{"compound": "rhombohedral ordered In0.5Ga2.5BSb4", "space_group": "#160", "method": "r2SCAN+SOC", "E_f [eV per atom]": 0.1}
{"compound": "ScAlCO", "space_group": "P63mc", "system": "+0.8% uniaxial strain along [1-100]", "method": "r²SCAN", "lowest zone-center optical phonon frequency (negative if imaginary) [1/cm]": 127.9, "average κ_L at 300 K [W/m-K]": 26.29, "basal-plane (⊥ c) lattice thermal conductivity at T = 300 K [W/m-K]": 27.79, "κ_L,c(300 K) [W/m-K]": 23.27, "lattice thermal conductivity (κ_xx + κ_yy + κ_zz)/3 at 300 K with one isotope per element [W/m-K]": 26.30}